{"compound": "diamond cubic elemental silicon", "space_group": "Fd-3m, #227", "system": "Rh interstitial, net spin 1 μB at charge 0 and 0 μB at charge -1", "method": "DFT (r2SCAN)", "remark": "such values missed their lab check", "lattice relaxation energy in charge state 0, starting from the relaxed structure of charge state -1 [eV]": 0.13, "Huang–Rhys factor in charge state 0, starting from the geometry of charge state -1": 12, "effective vibrational energy ħΩ of the charge 0 state along the 0/-1 configuration coordinate [meV]": 11, "lattice relaxation energy in charge state -1, starting from the relaxed structure of charge state 0 [eV]": 0.03, "Huang–Rhys factor in charge state -1, starting from the geometry of charge state 0": 3.8, "effective vibrational energy ħΩ of the charge -1 state along the 0/-1 configuration coordinate [meV]": 8}
{"compound": "baddeleyite-type hafnium(IV) oxide", "system": "Pd atom occupying a Hf lattice site, net spin 1 μB at charge +1 and 0 μB at charge 0", "method": "DFT (r2SCAN)", "remark": "one charge would lose its carrier to a band; from an extrapolated curve; such values missed their lab check", "lattice relaxation energy in charge state +1, starting from the relaxed structure of charge state 0 [eV]": 0.58, "Huang–Rhys factor in charge state +1, starting from the geometry of charge state 0": 19}
{"compound": "cubic yttrium sesquioxide", "system": "O vacancy, net spin 0 μB at charge +2 and 1 μB at charge +1", "method": "HISS", "remark": "such values missed their lab check", "lattice relaxation energy in charge state +2, starting from the relaxed structure of charge state +1 [eV]": 1.08, "Huang–Rhys factor in charge state +2, starting from the geometry of charge state +1": 29, "effective vibrational energy ħΩ of the charge +2 state along the +2/+1 configuration coordinate [meV]": 31, "lattice relaxation energy in charge state +1, starting from the relaxed structure of charge state +2 [eV]": 1.11, "Huang–Rhys factor in charge state +1, starting from the geometry of charge state +2": 29, "effective vibrational energy ħΩ of the charge +1 state along the +2/+1 configuration coordinate [meV]": 33}
{"compound": "zinc-blende Si0.5Ge0.5", "system": "Ga atom occupying a Si lattice site adjacent to a Si vacancy, an ordered alloy, net spin 0 μB at charge -1 and 1 μB at charge -2", "method": "HISS", "remark": "the same atoms are lower as another defect; the spin is unsure; a lower electronic state was found; the pair isn't bound at some charges; such values missed their lab check", "lattice relaxation energy in charge state -1, starting from the relaxed structure of charge state -2 [eV]": 0.13, "Huang–Rhys factor in charge state -1, starting from the geometry of charge state -2": 9.9, "effective vibrational energy ħΩ of the charge -1 state along the -1/-2 configuration coordinate [meV]": 13, "lattice relaxation energy in charge state -2, starting from the relaxed structure of charge state -1 [eV]": 0.14, "Huang–Rhys factor in charge state -2, starting from the geometry of charge state -1": 10, "effective vibrational energy ħΩ of the charge -2 state along the -1/-2 configuration coordinate [meV]": 14}
{"compound": "α-quartz silicon(IV) oxide", "system": "Hf atom occupying a Si lattice site adjacent to a H interstitial, net spin 1 μB at charge 0 and 0 μB at charge -1, in a metastable form at charge 0", "method": "HISS", "remark": "one charge is never the lowest (negative U); such values missed their lab check", "lattice relaxation energy in charge state 0, starting from the relaxed structure of charge state -1 [eV]": 2.34, "lattice relaxation energy in charge state -1, starting from the relaxed structure of charge state 0 [eV]": 3.32}
{"compound": "InGaZnO4 (indium gallium zinc oxide)", "space_group": "P2/m, #10", "system": "Se atom occupying an O lattice site, with its cations ordered, on the O site with 2 Ga + 2 Zn neighbours at a mean 2.03 Å, net spin 1 μB at charge +1 and 0 μB at charge 0, in a metastable form at charge 0", "method": "DFT (r2SCAN)", "remark": "one charge is never the lowest (negative U); such values missed their lab check", "lattice relaxation energy in charge state +1, starting from the relaxed structure of charge state 0 [eV]": 0.55, "Huang–Rhys factor in charge state +1, starting from the geometry of charge state 0": 16, "effective vibrational energy ħΩ of the charge +1 state along the +1/0 configuration coordinate [meV]": 24, "lattice relaxation energy in charge state 0, starting from the relaxed structure of charge state +1 [eV]": 0.62, "Huang–Rhys factor in charge state 0, starting from the geometry of charge state +1": 18, "effective vibrational energy ħΩ of the charge 0 state along the +1/0 configuration coordinate [meV]": 26}
{"compound": "4H-carborundum", "space_group": "P63mc, #186", "system": "Co interstitial, net spin 1 μB at charge 0 and 0 μB at charge -1", "method": "DD-r²SCAN", "remark": "one charge is never the lowest (negative U); such values missed their lab check", "lattice relaxation energy in charge state 0, starting from the relaxed structure of charge state -1 [eV]": 0.36, "Huang–Rhys factor in charge state 0, starting from the geometry of charge state -1": 5.3, "effective vibrational energy ħΩ of the charge 0 state along the 0/-1 configuration coordinate [meV]": 60, "lattice relaxation energy in charge state -1, starting from the relaxed structure of charge state 0 [eV]": 0.34, "Huang–Rhys factor in charge state -1, starting from the geometry of charge state 0": 4.9, "effective vibrational energy ħΩ of the charge -1 state along the 0/-1 configuration coordinate [meV]": 60}
{"compound": "β-trisilicon tetranitride", "system": "Rh atom occupying a Si lattice site, net spin 0 μB at charge +1 and 1 μB at charge 0", "method": "HISS", "remark": "such values missed their lab check", "lattice relaxation energy in charge state +1, starting from the relaxed structure of charge state 0 [eV]": 0.75, "Huang–Rhys factor in charge state +1, starting from the geometry of charge state 0": 14, "effective vibrational energy ħΩ of the charge +1 state along the +1/0 configuration coordinate [meV]": 43, "lattice relaxation energy in charge state 0, starting from the relaxed structure of charge state +1 [eV]": 0.80, "Huang–Rhys factor in charge state 0, starting from the geometry of charge state +1": 15, "effective vibrational energy ħΩ of the charge 0 state along the +1/0 configuration coordinate [meV]": 45}
{"compound": "α-Al2O3", "space_group": "R-3c", "system": "interstitial Au, net spin 0 μB at charge +3 and 1 μB at charge +2, in a metastable form at charge +2", "method": "HISS", "remark": "the same atoms are lower as another defect; such values missed their lab check", "lattice relaxation energy in charge state +3, starting from the relaxed structure of charge state +2 [eV]": 1.33, "lattice relaxation energy in charge state +2, starting from the relaxed structure of charge state +3 [eV]": 2.80}
{"compound": "diamond-cubic Ge", "space_group": "Fd-3m", "system": "Rh on Ge's site, net spin 1 μB at charge 0 and 0 μB at charge -1", "method": "DD-r²SCAN", "remark": "such values missed their lab check", "lattice relaxation energy in charge state 0, starting from the relaxed structure of charge state -1 [eV]": 0.16, "Huang–Rhys factor in charge state 0, starting from the geometry of charge state -1": 19, "effective vibrational energy ħΩ of the charge 0 state along the 0/-1 configuration coordinate [meV]": 9, "lattice relaxation energy in charge state -1, starting from the relaxed structure of charge state 0 [eV]": 0.16, "Huang–Rhys factor in charge state -1, starting from the geometry of charge state 0": 14, "effective vibrational energy ħΩ of the charge -1 state along the 0/-1 configuration coordinate [meV]": 11}
{"compound": "wurtzite GaN", "space_group": "P63mc", "system": "Co on Ga's site, net spin 5 μB at charge +1 and 4 μB at charge 0", "method": "DFT (r2SCAN)", "remark": "such values missed their lab check", "lattice relaxation energy in charge state +1, starting from the relaxed structure of charge state 0 [eV]": 0.34, "Huang–Rhys factor in charge state +1, starting from the geometry of charge state 0": 5.4, "effective vibrational energy ħΩ of the charge +1 state along the +1/0 configuration coordinate [meV]": 52, "lattice relaxation energy in charge state 0, starting from the relaxed structure of charge state +1 [eV]": 0.36, "Huang–Rhys factor in charge state 0, starting from the geometry of charge state +1": 5.6, "effective vibrational energy ħΩ of the charge 0 state along the +1/0 configuration coordinate [meV]": 54}
{"compound": "baddeleyite (zirconium(IV) oxide)", "system": "Ca atom occupying a Zr lattice site, net spin 1 μB at charge -1 and 0 μB at charge -2", "method": "DD-r²SCAN", "remark": "one charge is never the lowest (negative U); from an extrapolated curve; such values missed their lab check", "lattice relaxation energy in charge state -1, starting from the relaxed structure of charge state -2 [eV]": 1.22, "Huang–Rhys factor in charge state -1, starting from the geometry of charge state -2": 29}
{"compound": "hexagonal La2O3", "space_group": "P-3m1", "system": "vacancy of O, on the O site with 6 La neighbours at a mean 2.73 Å, net spin 0 μB at charge +2 and 1 μB at charge +1, in a metastable form at charge +2", "method": "hybrid DFT (HSE06)", "remark": "such values missed their lab check", "lattice relaxation energy in charge state +2, starting from the relaxed structure of charge state +1 [eV]": 0.85, "Huang–Rhys factor in charge state +2, starting from the geometry of charge state +1": 39, "effective vibrational energy ħΩ of the charge +2 state along the +2/+1 configuration coordinate [meV]": 16, "lattice relaxation energy in charge state +1, starting from the relaxed structure of charge state +2 [eV]": 1.02, "Huang–Rhys factor in charge state +1, starting from the geometry of charge state +2": 40, "effective vibrational energy ħΩ of the charge +1 state along the +2/+1 configuration coordinate [meV]": 20}
{"compound": "wurtzite zinc monoxide", "space_group": "P63mc, #186", "system": "Li atom occupying a Zn lattice site, net spin 1 μB at charge 0 and 0 μB at charge -1", "method": "HISS", "remark": "this level is far from its measurements; from an extrapolated curve; such values missed their lab check", "lattice relaxation energy in charge state 0, starting from the relaxed structure of charge state -1 [eV]": 1.02, "Huang–Rhys factor in charge state 0, starting from the geometry of charge state -1": 35}